Calculated properties

We ran DFT (r2SCAN) on Y2ScAlN4 (Pmmm) (remark: without LO-TO splitting) and found that its ω_max(Γ) is 676 1/cm.
We ran DFT-PBEsol on Sc₃PdGa₃Ge₂ (P6̄2m, No. 189) (remark: without LO-TO splitting) and found that its ω_max(Γ) is 259 1/cm.
We ran hybrid DFT (HSE06) on Si₂Ge₃C (Imm2, No. 44) (remark: without LO-TO splitting) and found that its ω_max(Γ) is 671 1/cm.
We ran DFT (r2SCAN) on HfZrC (P3m1) (remark: without LO-TO splitting) and found that its ω_max(Γ) is 554 1/cm.
We ran DFT-PBEsol on InScAu₂Si₂ (P6̄m2, No. 187) (remark: without LO-TO splitting) and found that its ω_max(Γ) is 322 1/cm.
When ordered Ba₀.₅Sr₀.₅PtGe₃ (Amm2, No. 38) (-1.5% strain applied along the [001] axis) is calculated with PET-MAD-S 1.6 (machine-learned potential) (remark: without LO-TO splitting), the ω_max(Γ) is 218 1/cm.
We ran DFT (r2SCAN) on alpha-TiPt (remark: without LO-TO splitting) and found that its ω_max(Γ) is 257 1/cm.
We ran DFT (r2SCAN) on K2Li4LaAcAs4 (C2/m) (+0.5% biaxial strain in the (001) plane) (remark: without LO-TO splitting) and found that its ω_max(Γ) is 383 1/cm.